Crystal  Symmetry  Method  Result
calcium gallium sulfide  Cccm, no. 66  r²SCAN  root-mean-square displacement of Ca along one axis at 298 K 0.121 Å; root-mean-square displacement of Ga along one axis at 298 K 0.097 Å; root-mean-square displacement of S along one axis at 298 K 0.100 Å
SrPd3O6  Cmmm  r²SCAN  root-mean-square displacement of Sr along one axis at 298 K 0.078 Å; root-mean-square displacement of Pd along one axis at 298 K 0.056 Å; root-mean-square displacement of O along one axis at 298 K 0.072 Å
A-site-ordered perovskite calcium copper ruthenate  -  r²SCAN  root-mean-square displacement of Ca along one axis at 298 K 0.092 Å; root-mean-square displacement of Cu along one axis at 298 K 0.062 Å; root-mean-square displacement of Ru along one axis at 298 K 0.050 Å; root-mean-square displacement of O along one axis at 298 K 0.078 Å
caesium nickel chloride  P6_3/mmc, no. 194  r2SCAN+U+rVV10  root-mean-square displacement of Cs along one axis at 298 K 0.150 Å; root-mean-square displacement of Ni along one axis at 298 K 0.115 Å; root-mean-square displacement of Cl along one axis at 298 K 0.128 Å